{"compound": "Ru(0001) (clean surface)", "system": "full inhibitor layer of hexamethyldisilazane (bound by SiMe3(NHSiMe3) → Si2C6H18N* + ½ H2), 1.57 nm² slab cell, inhibitor loading 1.9 molecules/nm²", "method": "r2SCAN+rVV10", "mean interatomic distance of the Si-Ru bonds to the surface [angstrom]": 3.03, "mean interatomic distance of the C-Ru bonds to the surface [angstrom]": 2.27, "mean interatomic distance of the N-Ru bonds to the surface [angstrom]": 2.41, "mean net Bader charge of the largest adsorbed fragment per molecule [e]": -0.37, "Δμ per cell vs. the uninhibited surface (positive for positive end outward) [e Å]": 1.28}